First-principles data

We ran r2SCAN meta-GGA on Ti at the Cu Σ3 (112)[1$\bar{1}$0] symmetric tilt GB (fcc) (substituting for Cu on the boundary plane, one solute atom per 0.63 nm²) (remark: this method missed its lab check) and found that its segregation energy relative to a substitutional site in bulk Cu (negative = favorable segregation) is -0.01 eV.